Relaxed structures from a DFT study of CHCHC adsorbed on Ni-terminated δ-Ni2Si(100) (axes b < a < c) precovered with 15.3 Si per nm²

They can include metastable forms and reference structures, such as a clean host or a free molecule. Learned potentials proposed many of the starting structures, and made any amorphous part.

A slab (C3H2Ni48Si40), relaxed in rev-vdW-DF2 with the first 32 atoms held:
93
Lattice="10.2355 0 0 -0.551 10.2207 0 0 0 25" pbc="T T F"
Ni 0.311 1.679 6
Ni 7.85 4.234 6
Ni 5.154 6.789 6
Ni 2.457 9.344 6
Ni 4.737 0.949 6.646
Ni 2.041 3.504 6.646
Ni 9.58 6.059 6.646
Ni 6.883 8.614 6.646
Si 9.008 0.055 6.872
Si 6.311 2.61 6.872
Si 3.615 5.165 6.872
Si 0.918 7.72 6.872
Si 2.542 1.332 7.232
Si -0.155 3.887 7.232
Si 7.384 6.443 7.232
Si 4.687 8.998 7.232
Ni 8.507 2.226 7.459
Ni 5.81 4.782 7.459
Ni 3.114 7.337 7.459
Ni 0.417 9.892 7.459
Ni 6.777 0.401 8.104
Ni 4.081 2.956 8.104
Ni 1.384 5.511 8.104
Ni 8.923 8.067 8.104
Ni 0.762 2.154 8.508
Ni 8.3 4.709 8.508
Ni 5.604 7.264 8.508
Ni 2.907 9.819 8.508
Ni 9.268 0.329 9.154
Ni 6.571 2.884 9.154
Ni 3.874 5.439 9.154
Ni 1.178 7.994 9.154
Si 5.005 1.232 9.302
Si 2.299 3.787 9.287
Si 9.843 6.341 9.318
Si 7.152 8.895 9.298
Si 8.78 2.492 9.692
Si 6.065 5.061 9.73
Si 3.376 7.621 9.693
Si 0.68 10.168 9.704
Ni 2.804 1.608 9.885
Ni 0.103 4.168 9.905
Ni 7.646 6.724 9.911
Ni 4.95 9.284 9.902
Ni 4.526 3.462 10.623
Ni 7.297 0.887 10.654
Ni 1.886 6.02 10.653
Ni 9.407 8.608 10.678
Ni 7.82 4.131 11.042
Ni 0.183 1.537 11.121
Ni 5.015 6.705 11.143
Ni 2.329 9.202 11.168
Ni 1.963 3.474 11.546
Ni 4.661 0.904 11.576
Ni 9.486 5.996 11.574
Ni 6.861 8.573 11.556
Si 6.237 2.509 11.925
Si 0.819 7.591 11.992
Si 2.432 1.302 12.093
Si 9.982 3.783 12.127
Si 3.532 5.078 12.052
Si 7.3 6.394 12.143
Si 4.647 8.922 12.11
Si 8.362 10.196 12.134
Ni 5.869 4.689 12.507
Ni 8.442 2.238 12.698
Ni 3.136 7.281 12.812
Ni 0.37 9.89 12.754
Ni 6.693 0.281 13.111
Ni 3.939 2.933 13.094
Ni 1.176 5.375 13.087
Ni 8.817 7.922 13.168
Si 2.464 9.359 13.604
Si 5.07 6.574 13.83
Si 0.154 1.505 13.918
Si 4.54 0.873 14.083
Si 1.795 3.276 14.107
Si 7.536 4.003 14.112
Si 9.266 5.757 14.241
Si 6.621 8.434 14.164
Si 1.893 6.942 14.693
Si 0.282 8.638 14.656
Si 5.221 4.368 14.759
Si 7.721 1.705 14.894
C 9.383 1.047 15.431
Si 6.18 0.028 15.538
Si 3.7 2.683 15.516
Si 0.934 4.99 15.58
Si 8.308 7.558 15.574
C 9.624 8.997 16.237
C 9.398 0.02 16.329
H 8.654 0.05 17.144
H -0.2 8.617 17.183

A slab (C3H2Ni48Si40), relaxed in rev-vdW-DF2 with the first 32 atoms held:
93
Lattice="10.2355 0 0 -0.551 10.2207 0 0 0 25" pbc="T T F"
Ni 0.311 1.679 6
Ni 7.85 4.234 6
Ni 5.154 6.789 6
Ni 2.457 9.344 6
Ni 4.737 0.949 6.646
Ni 2.041 3.504 6.646
Ni 9.58 6.059 6.646
Ni 6.883 8.614 6.646
Si 9.008 0.055 6.872
Si 6.311 2.61 6.872
Si 3.615 5.165 6.872
Si 0.918 7.72 6.872
Si 2.542 1.332 7.232
Si -0.155 3.887 7.232
Si 7.384 6.443 7.232
Si 4.687 8.998 7.232
Ni 8.507 2.226 7.459
Ni 5.81 4.782 7.459
Ni 3.114 7.337 7.459
Ni 0.417 9.892 7.459
Ni 6.777 0.401 8.104
Ni 4.081 2.956 8.104
Ni 1.384 5.511 8.104
Ni 8.923 8.067 8.104
Ni 0.762 2.154 8.508
Ni 8.3 4.709 8.508
Ni 5.604 7.264 8.508
Ni 2.907 9.819 8.508
Ni 9.268 0.329 9.154
Ni 6.571 2.884 9.154
Ni 3.874 5.439 9.154
Ni 1.178 7.994 9.154
Si 5.01 1.227 9.328
Si 2.299 3.778 9.285
Si 9.844 6.335 9.313
Si 7.142 8.894 9.288
Si 8.782 2.492 9.712
Si 6.055 5.065 9.743
Si 3.37 7.631 9.661
Si 0.682 10.165 9.701
Ni 2.801 1.593 9.897
Ni 0.106 4.165 9.917
Ni 7.655 6.726 9.9
Ni 4.945 9.278 9.927
Ni 4.529 3.401 10.591
Ni 1.886 6.019 10.643
Ni 7.276 0.914 10.67
Ni 9.403 8.597 10.662
Ni 7.833 4.172 11.026
Ni 4.968 6.765 11.097
Ni 0.221 1.532 11.158
Ni 2.388 9.242 11.155
Ni 1.993 3.425 11.527
Ni 6.829 8.594 11.546
Ni 4.75 0.883 11.617
Ni 9.52 6.015 11.607
Si 0.892 7.639 11.911
Si 6.261 2.548 12.005
Si 3.519 5.089 11.993
Si 8.919 0.004 12.062
Si 2.51 1.251 12.124
Si 10.015 3.801 12.15
Si 7.29 6.382 12.12
Si 4.614 8.89 12.156
Ni 5.763 4.742 12.351
Ni 8.433 2.298 12.668
Ni 0.39 9.827 12.769
Ni 3.102 7.242 12.964
Ni 3.974 2.929 13.053
Ni 1.341 5.275 13.1
Ni 8.722 8.048 13.132
Ni 6.688 0.27 13.259
Si 2.469 9.351 13.663
Si 0.186 1.516 13.783
Si 9.626 6.17 13.897
Si 5.07 6.397 13.874
Si 6.544 8.268 13.892
Si 4.626 0.872 14.096
Si 1.882 3.183 14.155
Si 7.812 3.606 14.545
Si 5.462 4.16 14.632
Si 0.191 8.597 14.72
Si 8.339 1.371 14.908
Si 1.764 6.795 14.897
C 8.948 5.018 15.214
Si 3.859 2.633 15.52
Si 0.701 4.72 15.558
Si 8.28 8.445 15.598
Si 6.322 9.925 15.74
C 8.314 5.61 16.421
C 8.032 6.916 16.652
H 8.042 4.888 17.205
H 7.544 7.138 17.611

A slab (C3H2Ni48Si40), relaxed in rev-vdW-DF2 with the first 32 atoms held:
93
Lattice="10.2355 0 0 -0.551 10.2207 0 0 0 25" pbc="T T F"
Ni 0.311 1.679 6
Ni 7.85 4.234 6
Ni 5.154 6.789 6
Ni 2.457 9.344 6
Ni 4.737 0.949 6.646
Ni 2.041 3.504 6.646
Ni 9.58 6.059 6.646
Ni 6.883 8.614 6.646
Si 9.008 0.055 6.872
Si 6.311 2.61 6.872
Si 3.615 5.165 6.872
Si 0.918 7.72 6.872
Si 2.542 1.332 7.232
Si -0.155 3.887 7.232
Si 7.384 6.443 7.232
Si 4.687 8.998 7.232
Ni 8.507 2.226 7.459
Ni 5.81 4.782 7.459
Ni 3.114 7.337 7.459
Ni 0.417 9.892 7.459
Ni 6.777 0.401 8.104
Ni 4.081 2.956 8.104
Ni 1.384 5.511 8.104
Ni 8.923 8.067 8.104
Ni 0.762 2.154 8.508
Ni 8.3 4.709 8.508
Ni 5.604 7.264 8.508
Ni 2.907 9.819 8.508
Ni 9.268 0.329 9.154
Ni 6.571 2.884 9.154
Ni 3.874 5.439 9.154
Ni 1.178 7.994 9.154
Si 2.309 3.776 9.323
Si 9.844 6.337 9.299
Si 7.14 8.897 9.291
Si 4.999 1.228 9.363
Si 8.767 2.484 9.732
Si 6.051 5.078 9.723
Si 3.377 7.61 9.686
Si 0.692 10.163 9.705
Ni 2.798 1.597 9.949
Ni 0.12 4.168 9.882
Ni 7.651 6.735 9.892
Ni 4.929 9.264 9.935
Ni 7.223 0.854 10.602
Ni 4.519 3.468 10.616
Ni 1.914 6.014 10.675
Ni 9.41 8.615 10.663
Ni 7.829 4.24 10.965
Ni 0.269 1.582 11.069
Ni 5.039 6.761 11.14
Ni 2.38 9.199 11.156
Ni 2.002 3.473 11.611
Ni 9.535 5.999 11.556
Ni 6.907 8.629 11.555
Ni 4.637 0.868 11.652
Si 6.189 2.506 11.905
Si 0.831 7.607 11.961
Si 8.965 0.047 12.098
Si 10.024 3.785 12.099
Si 3.574 5.062 12.079
Si 7.341 6.439 12.116
Si 2.442 1.315 12.203
Si 4.702 8.943 12.182
Ni 8.373 2.271 12.362
Ni 5.894 4.721 12.436
Ni 0.367 9.891 12.722
Ni 3.185 7.23 12.829
Ni 6.713 0.32 13.139
Ni 4.072 2.892 13.142
Ni 1.215 5.368 13.121
Ni 8.849 7.949 13.117
Si 2.368 9.193 13.533
Si 5.166 6.643 13.81
Si 7.728 3.866 14.024
Si 9.294 5.682 14.088
Si 6.751 8.436 14.141
Si 1.936 3.256 14.166
Si 0.54 1.222 14.459
Si 4.948 1.096 14.579
Si 8.419 1.611 14.585
Si 5.498 4.486 14.711
Si 1.887 6.96 14.697
Si 0.141 8.68 14.862
C 2.947 10.2 14.953
Si 8.489 7.435 15.532
Si 6.882 0.154 15.614
Si 3.94 3.031 15.589
Si 0.943 4.988 15.576
C 1.154 0.008 15.889
C 2.599 0.277 15.944
H 0.625 0.128 16.844
H 2.933 0.892 16.793

A slab (C3H2Ni48Si40), relaxed in rev-vdW-DF2 with the first 32 atoms held:
93
Lattice="10.2355 0 0 -0.551 10.2207 0 0 0 25" pbc="T T F"
Ni 0.311 1.679 6
Ni 7.85 4.234 6
Ni 5.154 6.789 6
Ni 2.457 9.344 6
Ni 4.737 0.949 6.646
Ni 2.041 3.504 6.646
Ni 9.58 6.059 6.646
Ni 6.883 8.614 6.646
Si 9.008 0.055 6.872
Si 6.311 2.61 6.872
Si 3.615 5.165 6.872
Si 0.918 7.72 6.872
Si 2.542 1.332 7.232
Si -0.155 3.887 7.232
Si 7.384 6.443 7.232
Si 4.687 8.998 7.232
Ni 8.507 2.226 7.459
Ni 5.81 4.782 7.459
Ni 3.114 7.337 7.459
Ni 0.417 9.892 7.459
Ni 6.777 0.401 8.104
Ni 4.081 2.956 8.104
Ni 1.384 5.511 8.104
Ni 8.923 8.067 8.104
Ni 0.762 2.154 8.508
Ni 8.3 4.709 8.508
Ni 5.604 7.264 8.508
Ni 2.907 9.819 8.508
Ni 9.268 0.329 9.154
Ni 6.571 2.884 9.154
Ni 3.874 5.439 9.154
Ni 1.178 7.994 9.154
Si 4.998 1.221 9.287
Si 2.303 3.78 9.295
Si 9.845 6.337 9.3
Si 7.148 8.892 9.309
Si 8.772 2.491 9.739
Si 6.065 5.069 9.701
Si 3.364 7.618 9.716
Si 0.684 10.163 9.699
Ni 2.799 1.603 9.912
Ni 0.114 4.159 9.905
Ni 7.652 6.726 9.904
Ni 4.943 9.268 9.912
Ni 7.25 0.873 10.616
Ni 4.546 3.46 10.613
Ni 1.853 6.038 10.653
Ni 9.433 8.592 10.68
Ni 7.782 4.219 11.033
Ni 0.265 1.554 11.124
Ni 5.091 6.738 11.065
Ni 2.335 9.241 11.148
Ni 9.546 6.016 11.548
Ni 4.729 0.919 11.556
Ni 2.012 3.481 11.568
Ni 6.86 8.558 11.571
Si 6.239 2.573 11.94
Si 3.562 5.102 11.965
Si 8.394 10.191 12.043
Si 2.505 1.276 12.144
Si -0.197 3.837 12.14
Si 7.347 6.39 12.136
Si 0.839 7.638 12.087
Si 4.659 8.944 12.15
Ni 8.438 2.264 12.447
Ni 5.796 4.79 12.565
Ni 3.151 7.288 12.634
Ni 0.397 9.902 12.784
Ni 6.776 0.253 13.104
Ni 4 2.893 13.099
Ni 1.224 5.473 13.124
Ni 8.836 7.929 13.128
Si 2.497 9.314 13.725
Si 0.132 1.57 13.805
Si 4.67 0.817 14.088
Si 1.835 3.28 14.078
Si 7.621 3.902 14.085
Si 4.894 6.562 14.106
Si 9.306 5.674 14.195
Si 6.645 8.31 14.203
Si 8.136 1.618 14.713
Si 5.32 4.266 14.777
Si 2.468 6.707 14.839
Si -0.017 8.964 14.95
C 1.848 8.408 15.279
Si 6.514 0.043 15.508
Si 3.756 2.602 15.501
Si 1.035 4.968 15.543
Si 8.476 7.469 15.539
C 0.583 9.991 16.413
C 1.759 9.309 16.465
H 0.772 0.543 17.092
H 2.562 9.418 17.206
